Calculated properties

PET-MAD, harmonic, on a structure that the potential relaxed and DFT didn't predicts that Au1 Ga1 O5 Pd2 (P21/m) has a lowest Γ-point optical phonon frequency from a machine-learned potential (negative if imaginary) of 25 cm⁻¹, a highest Γ-point phonon frequency without LO-TO splitting (machine-learning potential) of 751 cm⁻¹, a lowest vibrational wavenumber among modes that double the unit cell (machine-learned force field, negative when imaginary) of 12 cm⁻¹, a wavenumber of the largest imaginary mode from a machine-learned force field (written as negative, 0 if absent) of 0 cm⁻¹, a phonon ω_max (MLIP) of 772 cm⁻¹ and an average phonon frequency from a machine-learning interatomic potential of 359 cm⁻¹.
PET-MAD, harmonic, on a structure that the potential relaxed and DFT didn't predicts that Al2 As2 Sn1 (P3m1) has a lowest Γ-point optical phonon frequency from a machine-learned potential (negative if imaginary) of 6 cm⁻¹, a highest Γ-point phonon frequency without LO-TO splitting (machine-learning potential) of 389 cm⁻¹, a lowest vibrational wavenumber among modes that double the unit cell (machine-learned force field, negative when imaginary) of -16 cm⁻¹, a wavenumber of the largest imaginary mode from a machine-learned force field (written as negative, 0 if absent) of -16 cm⁻¹ and a phonon ω_max (MLIP) of 389 cm⁻¹.
PET-MAD, harmonic, on a structure that the potential relaxed and DFT didn't predicts that Mg2 Sc2 Te5 (Cm) has a lowest Γ-point optical phonon frequency from a machine-learned potential (negative if imaginary) of 17 cm⁻¹, a highest Γ-point phonon frequency without LO-TO splitting (machine-learning potential) of 287 cm⁻¹, a lowest vibrational wavenumber among modes that double the unit cell (machine-learned force field, negative when imaginary) of 9 cm⁻¹, a wavenumber of the largest imaginary mode from a machine-learned force field (written as negative, 0 if absent) of 0 cm⁻¹, a phonon ω_max (MLIP) of 287 cm⁻¹ and an average phonon frequency from a machine-learning interatomic potential of 135 cm⁻¹.
PET-MAD, harmonic, on a structure that the potential relaxed and DFT didn't predicts that Mo2SiO5 (P-1) has a lowest Γ-point optical phonon frequency from a machine-learned potential (negative if imaginary) of 140 cm⁻¹, a highest Γ-point phonon frequency without LO-TO splitting (machine-learning potential) of 1026 cm⁻¹, a lowest vibrational wavenumber among modes that double the unit cell (machine-learned force field, negative when imaginary) of 63 cm⁻¹, a wavenumber of the largest imaginary mode from a machine-learned force field (written as negative, 0 if absent) of 0 cm⁻¹, a phonon ω_max (MLIP) of 1055 cm⁻¹ and an average phonon frequency from a machine-learning interatomic potential of 427 cm⁻¹.
PET-OMat, harmonic, on a structure that the potential relaxed and DFT didn't predicts that Mg1 Mn1 O4 Sc1 (P2/m) has a lowest Γ-point optical phonon frequency from a machine-learned potential (negative if imaginary) of 109 cm⁻¹, a highest Γ-point phonon frequency without LO-TO splitting (machine-learning potential) of 653 cm⁻¹, a lowest vibrational wavenumber among modes that double the unit cell (machine-learned force field, negative when imaginary) of 70 cm⁻¹, a wavenumber of the largest imaginary mode from a machine-learned force field (written as negative, 0 if absent) of 0 cm⁻¹, a phonon ω_max (MLIP) of 664 cm⁻¹ and an average phonon frequency from a machine-learning interatomic potential of 358 cm⁻¹.
PET-MAD, harmonic, on a structure that the potential relaxed and DFT didn't gives As6 Ge3 S1 (C2/m) a lowest Γ-point optical phonon frequency from a machine-learned potential (negative if imaginary) of 14 cm⁻¹, a highest Γ-point phonon frequency without LO-TO splitting (machine-learning potential) of 360 cm⁻¹, a lowest vibrational wavenumber among modes that double the unit cell (machine-learned force field, negative when imaginary) of 10 cm⁻¹, a wavenumber of the largest imaginary mode from a machine-learned force field (written as negative, 0 if absent) of 0 cm⁻¹, a phonon ω_max (MLIP) of 360 cm⁻¹ and an average phonon frequency from a machine-learning interatomic potential of 171 cm⁻¹.
PET-MAD, harmonic, on a structure that the potential relaxed and DFT didn't gives Al2 S1 Te2 (Cc) a lowest Γ-point optical phonon frequency from a machine-learned potential (negative if imaginary) of 49 cm⁻¹, a highest Γ-point phonon frequency without LO-TO splitting (machine-learning potential) of 439 cm⁻¹, a lowest vibrational wavenumber among modes that double the unit cell (machine-learned force field, negative when imaginary) of 25 cm⁻¹, a wavenumber of the largest imaginary mode from a machine-learned force field (written as negative, 0 if absent) of 0 cm⁻¹, a phonon ω_max (MLIP) of 445 cm⁻¹ and an average phonon frequency from a machine-learning interatomic potential of 208 cm⁻¹.
PET-MAD, harmonic, on a structure that the potential relaxed and DFT didn't predicts that ScTiPt2 (Cmcm) has a lowest Γ-point optical phonon frequency from a machine-learned potential (negative if imaginary) of 42 cm⁻¹, a highest Γ-point phonon frequency without LO-TO splitting (machine-learning potential) of 257 cm⁻¹, a lowest vibrational wavenumber among modes that double the unit cell (machine-learned force field, negative when imaginary) of -64 cm⁻¹, a wavenumber of the largest imaginary mode from a machine-learned force field (written as negative, 0 if absent) of -64 cm⁻¹ and a phonon ω_max (MLIP) of 293 cm⁻¹.